Calculated properties

When a (010) slab of monoclinic V₃Ti₅C₂N₂ (Cm) (6.8 Å film) is calculated with DFT-LDA, the work function is 3.08 eV.
When a (001) film of YAl (about 11 Å thick, with Ga for the outermost Al) is calculated with DFT (r2SCAN), the work function is 3.31 eV.
When a thin film exposing the (100) face of BiPdCa (about 11 Å thick (on the ordered crystal's own axes), with Zn for the outermost Bi) is calculated with DFT (PBEsol), the work function is 3.57 eV.
When a (101) slab of tetragonal Zn₂CuY₃ (P4/mmm) (13.2 Å film) is calculated with hybrid DFT (HSE06), the work function is 3.52 eV.
We ran hybrid DFT (HSE06) on a (100) slab of tetragonal GaAu₂LaSi (P4/nmm) (6.5 Å film) (remark: doubtful) and found that its work function is 3.88 eV.
We ran r²SCAN+rVV10 on a (110) slab of tetragonal AgScY₂ (P4/mmm) (7.4 Å film) and found that its work function is 3.10 eV.
We ran DFT (r2SCAN) on a (110) slab of tetragonal Ni₅FeMn₄ (P4/mmm) (7.7 Å film) and found that its work function is 4.44 eV.
We ran DFT (r2SCAN) on a thin film exposing the (001) face of CuNi (about 12 Å thick, with Ag for the outermost Cu) (remark: doubtful) and found that its work function is 4.74 eV.